DFT results

Q: What does DD-PBE0 on HSE06 geometries give for a Ta-for-Zr substitution paired with a La-for-Zr substitution in monoclinic zirconia (charge -1, spin 1/2, about C1 symmetry, nucleus: Zr with 7 O at 2.02 to 2.29 Å, 3.96 Å from the atom with the most spin) (remark: hardly checked against measurements for such a metal; the isotropic part lacks core polarization)?
A: The b(⁹¹Zr) (axial hf coupling, A∥ = a + 2b) is 0.96 MHz.

Task: estimate the r2SCAN on HSE06 geometries result for a Zr-for-Hf substitution paired with a Sc-for-Hf substitution in monoclinic hafnium oxide (charge 0, spin 1/2, about C1 symmetry, nucleus: Zr with 7 O at 2.02 to 2.28 Å, part of the defect, 3.77 Å from the atom with the most spin) (remark: the isotropic part lacks core polarization; in a test radical the isotropic part was over 25% off the all-electron value).
Answer: b(⁹¹Zr) (axial hf coupling, A∥ = a + 2b) -0.06 MHz

Q: What does DD-PBE0 on HSE06 geometries give for N on O's site next to N on O's site in ZrSiO4 (I41/amd) (charge +1, spin 1/2, about C1 symmetry, nucleus: Zr with 6 O at 2.06 to 2.42 Å and 2 N at 2.16 to 2.25 Å, 2.16 Å from the atom with the most spin) (remark: a lower, rearranged state exists; the isotropic part lacks core polarization)?
A: The b(⁹¹Zr) (axial hf coupling, A∥ = a + 2b) is -2.53 MHz.

Q: What does PBEsol on HSE06 geometries give for a H interstitial paired with a W-for-Hf substitution in HZO (No. 7) (polar orthorhombic phase, Hf and Zr in alternate (001) planes, charge -2, spin 1/2, about C1 symmetry, nucleus: Zr with 7 O at 2.03 to 2.35 Å, 3.76 Å from the atom with the most spin) (remark: hardly checked against measurements for such a metal; the isotropic part lacks core polarization)?
A: The b(⁹¹Zr) (axial hf coupling, A∥ = a + 2b) is -0.82 MHz.

Task: estimate the PBEsol on HSE06 geometries result for a H interstitial paired with a Zr-for-Al substitution in aluminum nitride (charge -1, spin 1/2, about Cs symmetry, nucleus: Zr with 1 H at 1.85 Å and 5 N at 2.09 to 2.81 Å, part of the defect and with the most spin) (remark: hardly checked against measurements for such a metal; the orbital term is left out, and may be large; the isotropic part lacks core polarization).
Answer: b(⁹¹Zr) (axial hf coupling, A∥ = a + 2b) -13.1 MHz